| Formula | Case | Theory | Remark | Infrared intensity per cell for polarization perpendicular to the surface [km/mol] |
|---|---|---|---|---|
| α-cristobalite SiO2(101) with 4.9 single silanols per nm² | band of the umbrella of CH3 bonded to Hf (one mode per cell) at the reacting site after the step O-H* + HfCp2Me2 → O-Hf(C5H5)2Me* + CH4, 1.6 nm² cell | GGA-PBEsol | not checked against measurements; the product may have lower forms | 0.9 |
| otherwise hydrogen-terminated Si(110) surface | band of the bend of SiH bonded to Ge and two Si (2 modes per cell) beside the reacting site before the step SiH4(g) → SiH3* + H* (at two bonded surface atoms (bare Ge and bare Ge)), 1.3 nm² supercell | rev-vdW-DF2 | not checked against measurements | 1.3 |
| amorphous InGaZnO4 surface carrying 6.9 × 10¹⁴ OH/cm² | band of the O-H stretch of OH bonded to Ga and In (one mode per cell) at the reacting site after the step O-H* + O-HfCl3* → (O)2HfCl2* + HCl (earlier: HfCl4 binds at O-H and loses Cl as HCl), 1.2 nm² supercell | GGA-PBEsol | not checked against measurements; one small patch, and a learned potential made the glass; the product may have lower forms | 26 |
| NH2/NH-terminated β-Si3N4(0001) (6.0 NH2 nm⁻², 6.0 NH nm⁻²) | band of the Mo-N stretch of N bonded to Mo and Si (mixed with the Si-N stretch of N bonded to Mo and Si; twist of NH2 bonded to two Si; one mode per cell) at the reacting site after the step N-MoF5* + NH3 → N-MoF4(NH2)* + HF (earlier: MoF6 binds at N-H and loses F as HF; one surface proton had also moved), 1.5 nm² supercell | rev-vdW-DF2 | not checked against measurements; the product may have lower forms | 180 |